When In2Ge2O7 (space group Fd-3m) is calculated with GLLB-SC (remark: doubtful), the orientationally averaged effective hole mass (harmonic average) is 2.279 mₑ. We ran DFT-PBEsol on lithium indium hafnium oxide (LiInHf2O6) (space group R3) and found that its orientationally averaged effective hole mass (harmonic average) is 1.732 mₑ. When a 2D sheet of ordered Hf0.5Zr0.5Se2 (+3% uniaxial strain along a shortest lattice vector, other dimensions held) is calculated with DFT (LDA), the orientationally averaged effective hole mass (harmonic average) is 0.155 mₑ. When scandium bismuth oxide (ScBiO3) (space group R3c) is calculated with PW91 (remark: doubtful), the orientationally averaged effective hole mass (harmonic average) is 2.207 mₑ. We ran DFT-PBE on Cs2HfCl3I3 (space group R3m) and found that its orientationally averaged effective hole mass (harmonic average) is 0.891 mₑ. We ran PW91 on ordered Sc0.8Al0.2N (space group R-3m) (remark: doubtful: the gap is so narrow that the bands may be inverted) and found that its orientationally averaged effective hole mass (harmonic average) is 0.410 mₑ. We ran DFT-PBE on tantalum vanadium oxide (TaVO5) (space group P21/m) (+1% uniaxial strain along [100], other dimensions held) and found that its orientationally averaged effective hole mass (harmonic average) is 2.485 mₑ. When chalcopyrite MgSiP2 (+1.6% uniaxial strain along [001]) is calculated with SCAN, the orientationally averaged effective hole mass (harmonic average) is 0.369 mₑ, the total energy per atom referenced to zero strain is 0.736 meV per atom and the σ (uniaxial, tension positive) is 0.738 GPa. We ran r2SCAN+D3(BJ) on cesium tin lead chloride (Cs2SnPbCl6) (space group P4/mmm) and found that its orientationally averaged effective hole mass (harmonic average) is 0.133 mₑ. We ran DFT-PBE on ordered Mg0.25Cd0.25Zn0.5O (space group Pm) (+2% biaxial strain in the (100) plane) (remark: doubtful) and found that its orientationally averaged effective hole mass (harmonic average) is 0.517 mₑ. We ran DFT-PBEsol on YNbO4 (space group P21) and found that its orientationally averaged effective hole mass (harmonic average) is 1.753 mₑ, its modulus of rigidity (Hill average) is 78.93 GPa, its Young's modulus (Voigt–Reuss–Hill average) is 200.9 GPa, its isotropic Poisson ratio (VRH) is 0.273 and its v_L (polycrystal) is 6.612 km/s. We ran DFT-PBEsol on In4Al2P5Sb (space group Pm) (remark: doubtful: the gap is so narrow that the bands may be inverted) and found that its orientationally averaged effective hole mass (harmonic average) is 0.168 mₑ.